DFT results

ωB97M-V//ωB97X-D3(BJ) run on gas-phase EI fragmentation pathway HfCl3(NiPr2) + e⁻ → HfCl2(NiPr2) + Cl⁺ + 2e⁻ (remark: not checked against measurements) finished: thermochemical onset at 0 K = 18.40 eV
B2GP-PLYP-D3(BJ)//ωB97X-D3(BJ) run on gas-phase electron-impact dissociative ionization e + TiHCl → TiCl⁺ + H + 2e (remark: not checked against measurements) finished: thermochemical onset at 0 K = 9.71 eV
r²SCAN+rVV10 on rescaled rev-vdW-DF2 geometries run on F in place of one Si atom in the top plane of the Si-terminated tetragonal MoSi2(112) surface, F relaxes off the site (remark: the same calculation in rev-vdW-DF2 missed its lab check on pure metals) finished: formation energy of substitutional F on the Si site relative to HF(g) − 1/2 H2(g) and Si(s) = -0.22 eV, seg. energy (ref. like site at depth 4.4 Å, negative favors this site) = -3.69 eV
r²SCAN+rVV10 run on W(110) surface carrying 21.2 adsorbed oxygen atoms per nm², with no termination before adsorption, periodic surface cell, 0.85 nm² in area (remark: a rebuilt layer, which a real surface needn't reach; this coverage is unstable against its neighbours, or a lower structure was missed) finished: broken backbonds per supercell = 10
hybrid DFT (HSE06) run on V_O + 2 H near the amorphous SiO2/amorphous InGaZnO4 interface, model 2, 1.7 Å deep in a-SiO2, measured from interface 1 (remark: one site in one model; includes a wider rearrangement of the stack; the passivant doesn't stay bonded at the defect; an unsure charge correction; its depth differs with its charge; not checked against measurements) finished: binding energy of 2 H atoms relative to separate interstitials 5.0 Å into amorphous SiO2 (positive if bound), Fermi level at the amorphous InGaZnO4 valence-band edge = 2.37 eV
DFT (PBEsol) run on bare AlN(10-10), band of the antisymmetric deformation of CH3 bonded to N (the higher in wavenumber of 2 such; 2 modes per cell) at the reacting site after the step SiMe3(NMe2) → SiMe3* + NMe2*, computational cell 0.9 nm² in area (remark: not checked against measurements; the product may have lower forms) finished: out-of-plane IR intensity per cell = 4.7 km/mol
rev-vdW-DF2 run on CH2NC(CH3)NCH2* -> CH2NC(CH3)NCH* + H* on δ-Ni2Si(100) with Ni termination, in the b < a < c setting (remark: this method missed its lab check) finished: transition-state energy relative to the adsorbed reactant = 0.88 eV
B2GP-PLYP-D3(BJ)//ωB97X-D3(BJ) run on the gas-phase ion-pair formation e⁻ + XeF3 → XeF2⁺ + F⁻ + e⁻ (remark: not checked against measurements) finished: thermochemical onset at 0 K = 9.11 eV
r²SCAN+rVV10 run on wurtzite-phase GaN in which arsenic occupies 2.08% of the anion positions, fully relaxed Ga48N47As supercell (remark: the same calculation in HSE06 missed its lab check) finished: theoretical band gap (counting any defect levels) = 1.9 eV
hybrid DFT (HSE06) run on an O vacancy with added H near the interface of amorphous HfO2 on amorphous In2O3, 2.0 Å into the amorphous HfO2 from interface 1 (remark: one site in one model; a lower structure may be missing; the passivant doesn't stay bonded at the defect; not checked against measurements) finished: dissociation energy for release of a free H atom, E_F = E_VBM of a-In2O3 = 5.86 eV, detachment energy of hydrogen as a free atom when the Fermi level lies at midgap of amorphous In2O3 = 4.84 eV, binding energy E_b referenced to an isolated H atom, positive for a bound state, for the Fermi level at the conduction band minimum of amorphous In2O3 = 3.82 eV
r²SCAN+rVV10 run on a-SiO2 (4.1 OH/nm²), surface O atom (bonded to H and Si, and to Mo of the adsorbate; donating an H bond to O; 0.9 Å below the adsorbate-free surface's top heavy atom) beside reacted Mo(NMe2)4 (turned into C8H25MoN4 (with H from the slab, on O)), at a coverage of 0.69/nm² (remark: one small patch, and a learned potential made the glass; the surface is metastable, as it has a lower form; other products may be lower) finished: d_O-H = 0.98 angstrom, d_O-Si = 1.65 angstrom, surface–adsorbate O–Mo bond length = 2.38 angstrom, H···O distance as donor D in D–H···O = 1.86 angstrom
DFT (r2SCAN) run on Ti5Si3 [P63/mcm], interstitial O, under 1 bar each of H2O and H2, if no compound forms (remark: not checked against measurements; beyond the dilute limit, so only a formal value) finished: log10 of the oxygen solubility (atoms per host atom) at 100 °C = 43.3, log10 of the oxygen solubility (atoms per host atom) at 400 °C = 22.8, log10 of the oxygen solubility (atoms per host atom) at 800 °C = 13.4
LAK ΔSCF on r²SCAN geometries run on amorphous In-Ga-Zn oxide (In:Ga:Zn = 4:2:3), In atom (neighbours O at 2.03, 2.14, 2.14 and 2.23 Å; H at 1.86 Å; nearest metal Ga at 3.12 Å; 1.86 Å from the defect) at an O vacancy holding one H (charge +1; as H on metal; the missing O was bonded to 3 In; nearest metals In at 2.0 Å, In at 2.2 Å, In at 2.2 Å, Ga at 3.0 Å and Zn at 3.1 Å) (remark: not checked against measurements; a learned potential made the glass; without the cell's charged background, about 0.2 eV higher per unit of positive charge) finished: ΔE_B(In 3d) with respect to the pristine-film In average = 0.06 eV
harmonic transition-state theory on RPBE//rev-vdW-DF2 run on surface step [Al(C2H5)2(acac)]_ads → [Al(C2H5)2]_ads + [acac]_ads on the Al/Rh-terminated (110) facet of RhAl, acac: acetylacetonate (remark: only an estimate, as no saddle converged) finished: log10 k_b (s⁻¹ per site, unit coverages) at 300 °C = 7.7, reactive sticking coefficient at 300 °C (log10) = -23.4
HSE06-D3(BJ)//r²SCAN+rVV10 run on Ge(100)-(2×1), with one OH and one H on each dimer, and every OH on the same side of the row, reaction O-H* + BCl3 → O-BCl2* + HCl (first ligand exchange), 1.28 nm² cell (remark: r2SCAN+rVV10 missed its lab check on barriers) finished: activation energy from the adsorbed state = 0.99 eV, transition state energy with respect to the isolated reactants = -0.52 eV, reverse reaction barrier relative to the adsorbed product state = 0.57 eV
RPBE ΔSCF on r²SCAN+rVV10 geometries run on bare Cu(100), Si atom (in SiH2; bonded to 2 H, and to 4 Cu of the surface) of reacted SiH4 (split into SiH2 (on Cu) and 2 × H (on Cu)), coverage 0.99 per nm² (remark: not checked against measurements; other products may be lower) finished: Si 2p3/2 BE shift from Si with 4 bonded H neighbors in SiH4 vapor (WF of the adsorbate-free surface added) = -2.64 eV
PBEsol on r²SCAN+rVV10 geometries run on perovskite SrTiO3 with 1 La for Sr and 1 Al for Ti in 4 formula units, lowest arrangement found, (001) film clamped to the lattice of SrVO3, space group P2, pseudocubic axes a ≤ b (remark: not checked against measurements; for one orientation of the dopants) finished: average BEC of Sr along a = 2.58 e, mean Born charge of strontium in the b direction = 2.51 e, mean Born effective charge Z*_cc of Sr = 2.67 e, average BEC of La along a = 4.09 e, mean Born charge of lanthanum in the b direction = 4.39 e, mean Born effective charge Z*_cc of La = 4.36 e
r²SCAN + T-matrix and Boltzmann transport run on wurtzite zinc monoxide, fluorine at the oxygen position, q = +1, without phonon-carrier scattering, orientational average (remark: this method missed its lab check on dopants that give free carriers; the defect's scattering is probably a little low) finished: lattice heat conductivity for 1 × 10¹⁷ defects per cubic centimetre at 300 K = 48.1 W/(m·K), lattice thermal conductivity at 300 K for a defect concentration of 1 × 10¹⁸ cm⁻³ = 48.0 W/(m·K), κ_ph (T = 300 K, n_def = 1 × 10¹⁹ cm⁻³) = 47.0 W/(m·K), lattice thermal conductivity at 300 K for a defect concentration of 1 × 10²⁰ cm⁻³ = 40.1 W/(m·K), κ_lat(300 K) at a defect concentration of 1×10²¹ cm⁻³ = 22.6 W/(m·K)
DD-r²SCAN run on hexagonal gallium mononitride, magnesium at the gallium position, most stable configuration of each charge state (remark: unreliable, as a carrier is only weakly bound; not checked against measurements) finished: slope of the defect formation energy versus biaxial strain in the (001) plane (tensile positive) for charge state 0 = -39 meV/%, lowest slope of formation energy vs. tensile strain among defect orientations, uniaxial stress along [100], charge 0 = -49 meV/%, rate of change of the formation energy with uniaxial-stress tensile strain along [100], q = 0, highest value over orientations = 5 meV/%
hybrid DFT (HSE06) run on α-Al2O3 [R-3c], interstitial Ru, net spin 0 μB at charge +2 and 1 μB at charge +1 (remark: such energies were too low in their lab check) finished: vertical emission energy for radiative electron capture at charge state +2 = 0.98 eV, vertical photoionization energy for electron emission from charge state +1 = 4.46 eV, photon energy of vertical emission on hole capture at charge +1, if radiative = 3.65 eV, optical ionization energy (vertical) for hole detrapping from charge +2 = 7.13 eV
LAK on r²SCAN geometries run on amorphous In-Ga-Zn oxide (In:Ga:Zn = 1:3:2), O atom (bonded to 1 In, 2 Ga and 1 Zn at 1.96 to 2.19 Å), defect-free, quenched sample 5 (remark: such values missed their lab check; a learned potential made the glass) finished: ¹⁷O quadrupolar coupling constant C_Q = -1.39 MHz
r²SCAN+rVV10//rev-vdW-DF2 run on SiI2N(CH3)2 adsorbed on Si-terminated NbSi2(10-12) (remark: the same calculation in rev-vdW-DF2 missed its lab check; some starts fell apart, so it may be short-lived) finished: formation energy against CH4(g), NH3(g), SiH4(g), HI(g) and H2(g) = -1.59 eV
DFT (r2SCAN) run on hexagonal lanthanum sesquioxide [P-3m1], lanthanum-vacancy-assisted migration of lanthanum-site boron, path: the lowest for long-range travel within one plane, charge -3 (remark: a rival form or path lies close; it may have changed its form; not checked against measurements) finished: migration barrier E_m (ε_biaxial = +2%, (001) plane) = 1.845 eV
rev-vdW-DF2//r²SCAN+rVV10 run on bare (001) face of tetragonal-phase SrTiO3, terminated by a SrO plane, etch step CH3Cl(g) → CH3 (on 1 O and 1 Sr) + Cl (on 2 Sr) (CH3Cl breaking its C-Cl bond), periodic surface cell, 1.21 nm² in area (remark: not checked against measurements) finished: binding energy of the reactant on the surface before reaction (negative if bound) = -0.40 eV, reaction energy referenced to the separated reactants = -1.72 eV